Nd2TiVO6 (space group P2_1/c) | HSE (remark: 4f levels left out) | computed band gap: 1.82 eV
TiGeF6 (space group R-3), start: r²SCAN | GW (G₀W₀@r2SCAN) | computed band gap: 7.83 eV
MgZnBeO3 (space group P2_1) | r²SCAN | computed band gap: 3.79 eV
BeF2 (space group C2/c) | r2SCAN0 | computed band gap: 12.22 eV
Cu7O4(AsO4)F4 (space group Fdd2) | HSE | computed band gap: 1.60 eV
BaRu2O6 (space group P-31m) | HSE | computed band gap: 2.19 eV
Cu2GeTeSe2 (space group Imm2) | HSE06 with spin-orbit coupling | computed band gap: 0.39 eV
AlSnAsO4 (space group Pmc21) | r2SCAN+rVV10 | computed band gap: 1.69 eV